Computed values

| Compound | Space group | System | Functional | Remark | Result |
|---|---|---|---|---|---|
| dehydrated a-SiO2 surface carrying free OH groups (1.4 per nm²) alongside strained, exposed Si atoms | - | S atom (in CH3O3S; bonded to 3 O and C) of reacted MeSO3H (split into CH3O3S (on Si) and H (on O)), adsorbed at an areal density of 0.69/nm² | r²SCAN on r²SCAN+rVV10 geometries | one small patch, and a learned potential made the glass; the surface is metastable, as it has a lower form; other products may be lower | Bader charge on S in the ground state 3.15 e; net Bader charge of the core-ionized sulfur atom, core-hole charge included 2.33 e; Bader electron gain ΔN of the adsorbate in response to core ionization (overestimates the transferred charge) 0.09 |
| 0.5 ML O(3-fold hollow)/Mo(110)-(2×1) | - | S atom (bonded to H and C, and to Mo of the surface; donating an H bond to O) of intact adsorbed MeSH, adsorbed at an areal density of 0.89/nm² | r²SCAN on r²SCAN+rVV10 geometries | at best metastable, as a reacted form is lower | Bader charge on S in the ground state -0.04 e; net Bader charge of the core-ionized sulfur atom, core-hole charge included -0.15 e; Bader electron gain ΔN of the adsorbate in response to core ionization (overestimates the transferred charge) 0.55 |
| bare Si(100), with buckled dimers (p(2×2)) | - | S atom (in CH3S; bonded to C, and to Si of the surface) of reacted MeSH (split into CH3S (on Si) and H (on Si)), coverage 0.85 per nm² | r²SCAN on r²SCAN+rVV10 geometries | other products may be lower | Bader charge on S in the ground state -0.67 e; net Bader charge of the core-ionized sulfur atom, core-hole charge included -0.38 e; Bader electron gain ΔN of the adsorbate in response to core ionization (overestimates the transferred charge) 0.34 |
| uncovered (111) face of iridium | - | S atom (bonded to 4 F, and to Ir of the surface) of intact adsorbed SF4, adsorbed at an areal density of 0.98/nm² | r²SCAN on r²SCAN+rVV10 geometries | at best metastable, as a reacted form is lower | Bader charge on S in the ground state 2.47 e; net Bader charge of the core-ionized sulfur atom, core-hole charge included 1.75 e; Bader electron gain ΔN of the adsorbate in response to core ionization (overestimates the transferred charge) 0.95 |
| fluorinated m-HfO2(-111) at a coverage of 18.3 F atoms nm⁻² | - | S atom (bonded to H and C, and to Hf of the surface) of intact adsorbed EtSH, adsorbed at an areal density of 0.76/nm² | r²SCAN on r²SCAN+rVV10 geometries | the surface is metastable, as it has a lower form; a bond of the surface opens | Bader charge on S in the ground state -0.05 e; net Bader charge of the core-ionized sulfur atom, core-hole charge included -0.06 e; Bader electron gain ΔN of the adsorbate in response to core ionization (overestimates the transferred charge) 0.17 |
| Cu | Fm-3m | substitutional S on the Cu site at the maximum of the generalized stacking fault energy (GSFE) curve for 1/6[11-2] slip on the (111) plane | r2SCAN | - | sulfur Bader net charge at the nearest site to the fault plane -0.75 e; nearest-neighbour distance of S at the site closest to the fault plane 2.497 angstrom; net atomic charge of S from Bader analysis, far from the fault -0.75 e; shortest interatomic distance to S at a site far from the fault 2.557 angstrom; relaxation volume at a bulk-like site far from the fault plane 4.0 Å³ |